orthorhombic YF3 (Pnma), H on F's site, on the 8d site with 3 Y + 8 F neighbours at a mean 2.55 Å, with the pure elements as reservoirs / HSE06 (remark: not checked against measurements) / energy of defect formation with the Fermi level at the gap centre: 5.08 eV / defect charge state q (E$_F$ at midgap): 0.00 e / formation energy at the VBM for charge state +2: -4.84 eV / formation energy at the VBM for charge state 0: 5.08 eV / formation energy at the VBM for charge state -2: 24.02 eV / formation energy at the VBM for charge state -3: 33.57 eV
cubic ordered Mg$_{0.25}$Zn$_{0.75}$Se (No. 215), substitutional rhenium on the zinc site, ordered alloy, elemental reference states for all atomic chemical potentials / r2SCAN with HSE06 band edges (remark: not checked against measurements) / energy of defect formation with the Fermi level at the gap centre: 4.47 eV / defect charge state q (E$_F$ at midgap): 1 e
InAl3As4 (P-43m), Cu on In's site, an ordered alloy, with the pure elements as reservoirs / HSE06 (remark: not checked against measurements) / energy of defect formation with the Fermi level at the gap centre: 1.58 eV / defect charge state q (E$_F$ at midgap): -2 e / formation energy at the VBM for charge state 0: 2.29 eV / formation energy at the VBM for charge state -1: 2.75 eV / formation energy at the VBM for charge state -2: 3.73 eV
alpha-GeSe, substitutional bismuth on the germanium site, using elemental reference phases for the atomic chemical potentials / HSE06 (remark: not checked against measurements) / energy of defect formation with the Fermi level at the gap centre: 0.25 eV / defect charge state q (E$_F$ at midgap): 1 e / formation energy at the VBM for charge state +1: -0.43 eV / formation energy at the VBM for charge state -1: 1.94 eV
orthorhombic ordered Mg$_{0.5}$Zn$_{0.5}$O (No. 26), argon interstitial, ordered alloy, elemental reference states for all atomic chemical potentials / rev-vdW-DF2 with HSE06 band edges (remark: a lower state may be missing; not checked against measurements) / energy of defect formation with the Fermi level at the gap centre: 5.09 eV / defect charge state q (E$_F$ at midgap): 0.00 e
cubic BN (No. 216), substitutional iridium on the boron site, using elemental reference phases for the atomic chemical potentials / r2SCAN with HSE06 band edges (remark: not converged with the cell's size; not checked against measurements) / energy of defect formation with the Fermi level at the gap centre: 13.07 eV / defect charge state q (E$_F$ at midgap): 1 e
Al7BN8 (Cm), Au on Al's site, an ordered alloy, on the 4b site with 4 N neighbours at a mean 1.90 Å, with the pure elements as reservoirs / rev-vdW-DF2 with HSE06 band edges (remark: not converged with the cell's size; not checked against measurements) / energy of defect formation with the Fermi level at the gap centre: 6.95 eV / defect charge state q (E$_F$ at midgap): -2 e
tetragonal ordered In$_{0.5}$Al$_{0.5}$P (No. 115), substitutional niobium on the indium site, using elemental reference phases for the atomic chemical potentials / HSE06 (remark: a hybrid suits this metal reservoir poorly; not checked against measurements) / energy of defect formation with the Fermi level at the gap centre: 1.07 eV / defect charge state q (E$_F$ at midgap): 0.00 e / formation energy at the VBM for charge state +2: 0.08 eV / formation energy at the VBM for charge state +1: 0.20 eV / formation energy at the VBM for charge state 0: 1.07 eV / formation energy at the VBM for charge state -1: 3.23 eV
YAG (Y3Al5O12) (Ia-3d), Be on Y's site, with the pure elements as reservoirs / r2SCAN with HSE06 band edges (remark: not checked against measurements) / energy of defect formation with the Fermi level at the gap centre: 5.98 eV / defect charge state q (E$_F$ at midgap): -1 e
cubic Dy$_2$O$_3$, substitutional gold on the dysprosium site, Wyckoff 24d, CN = 6 (O), d$_{avg}$ = 2.28 Å, μ$_i$ = μ$_i$(elemental phase) / HSE06 (remark: the guest's 4f shell is frozen; not checked against measurements) / energy of defect formation with the Fermi level at the gap centre: 10.20 eV / defect charge state q (E$_F$ at midgap): 0.00 e / formation energy at the VBM for charge state +2: 7.95 eV / formation energy at the VBM for charge state 0: 10.20 eV / formation energy at the VBM for charge state -2: 15.78 eV / formation energy at the VBM for charge state -4: 26.24 eV
sphalerite-type CdTe, substitutional oxygen on the tellurium site, using elemental reference phases for the atomic chemical potentials / HSE06 (remark: not checked against measurements) / energy of defect formation with the Fermi level at the gap centre: 0.08 eV / defect charge state q (E$_F$ at midgap): 0.00 e / formation energy at the VBM for charge state 0: 0.08 eV
cubic ordered Mg$_{0.75}$Cd$_{0.25}$Te (No. 215), substitutional germanium on the tellurium site, ordered alloy, elemental reference states for all atomic chemical potentials / HSE06 (remark: not checked against measurements) / energy of defect formation with the Fermi level at the gap centre: 3.87 eV / defect charge state q (E$_F$ at midgap): 0.00 e / formation energy at the VBM for charge state +4: 1.56 eV / formation energy at the VBM for charge state +2: 2.22 eV / formation energy at the VBM for charge state 0: 3.87 eV / formation energy at the VBM for charge state -1: 5.34 eV
sphalerite TeZn, substitutional platinum on the zinc site, using elemental reference phases for the atomic chemical potentials / rev-vdW-DF2 with HSE06 band edges (remark: not checked against measurements) / energy of defect formation with the Fermi level at the gap centre: 1.88 eV / defect charge state q (E$_F$ at midgap): -1 e
cubic ordered InAs$_{0.25}$P$_{0.75}$ (No. 215), palladium interstitial, ordered alloy, elemental reference states for all atomic chemical potentials / HSE06 (remark: a lower state may be missing; a hybrid suits this metal reservoir poorly; not checked against measurements) / energy of defect formation with the Fermi level at the gap centre: 0.41 eV / defect charge state q (E$_F$ at midgap): 0.00 e / formation energy at the VBM for charge state +1: 0.27 eV / formation energy at the VBM for charge state 0: 0.41 eV
body-centered tetragonal NbO$_2$ (No. 88), substitutional fluorine on the oxygen site, 16f Wyckoff site, 3 Nb neighbours at a mean 2.08 Å, elemental reservoirs / rev-vdW-DF2 with HSE06 band edges (remark: a lower state may be missing; not checked against measurements) / energy of defect formation with the Fermi level at the gap centre: 0.08 eV / defect charge state q (E$_F$ at midgap): 1 e
rutile GeO$_2$, substitutional vanadium on the germanium site, using elemental reference phases for the atomic chemical potentials / r2SCAN with HSE06 band edges (remark: not checked against measurements) / energy of defect formation with the Fermi level at the gap centre: -2.43 eV / defect charge state q (E$_F$ at midgap): 0.00 e
cubic SrTiO3 (Pm-3m), Pb on Ti's site, with the pure elements as reservoirs / rev-vdW-DF2 with HSE06 band edges (remark: not checked against measurements) / energy of defect formation with the Fermi level at the gap centre: 8.39 eV / defect charge state q (E$_F$ at midgap): 0.00 e
cubic ordered Ga$_{0.25}$Al$_{0.75}$P (No. 215), substitutional tungsten on the aluminum site, ordered alloy, elemental reference states for all atomic chemical potentials / HSE06 (remark: a hybrid suits this metal reservoir poorly; not checked against measurements) / energy of defect formation with the Fermi level at the gap centre: 3.62 eV / defect charge state q (E$_F$ at midgap): 1 e / formation energy at the VBM for charge state +2: 2.45 eV / formation energy at the VBM for charge state +1: 2.47 eV / formation energy at the VBM for charge state 0: 3.89 eV / formation energy at the VBM for charge state -1: 6.03 eV
rocksalt PbS, substitutional barium on the lead site, using elemental reference phases for the atomic chemical potentials / rev-vdW-DF2 with HSE06 band edges (remark: not checked against measurements) / energy of defect formation with the Fermi level at the gap centre: -3.19 eV / defect charge state q (E$_F$ at midgap): 0.00 e
cubic ordered Ga$_{0.875}$Al$_{0.125}$As (No. 216), palladium interstitial, ordered alloy, elemental reference states for all atomic chemical potentials / r2SCAN with HSE06 band edges (remark: a lower state may be missing; not checked against measurements) / energy of defect formation with the Fermi level at the gap centre: 1.20 eV / defect charge state q (E$_F$ at midgap): 0.00 e
cubic ordered Ga$_{0.75}$Al$_{0.25}$P (No. 215), substitutional bismuth on the gallium site, ordered alloy, elemental reference states for all atomic chemical potentials / rev-vdW-DF2 with HSE06 band edges (remark: not checked against measurements) / energy of defect formation with the Fermi level at the gap centre: 2.84 eV / defect charge state q (E$_F$ at midgap): 0.00 e
rhombohedral Sb$_2$Te$_3$, cobalt interstitial, using elemental reference phases for the atomic chemical potentials / rev-vdW-DF2 with HSE06 band edges (remark: an unsure finite-size correction; a lower state may be missing; not checked against measurements) / energy of defect formation with the Fermi level at the gap centre: 1.00 eV / defect charge state q (E$_F$ at midgap): -1 e
rhombohedral Bi$_2$Te$_3$, tungsten interstitial, using elemental reference phases for the atomic chemical potentials / HSE06 (remark: a lower state may be missing; a hybrid suits this metal reservoir poorly; not checked against measurements) / energy of defect formation with the Fermi level at the gap centre: 2.44 eV / defect charge state q (E$_F$ at midgap): 3 e / formation energy at the VBM for charge state +3: 1.14 eV / formation energy at the VBM for charge state 0: 3.46 eV
ferroelectric LiNbO$_3$, substitutional lead on the niobium site, using elemental reference phases for the atomic chemical potentials / HSE06 (remark: a hybrid suits this metal reservoir poorly; not checked against measurements) / energy of defect formation with the Fermi level at the gap centre: 8.06 eV / defect charge state q (E$_F$ at midgap): -1 e / formation energy at the VBM for charge state +1: 7.92 eV / formation energy at the VBM for charge state -1: 10.63 eV / formation energy at the VBM for charge state -3: 17.80 eV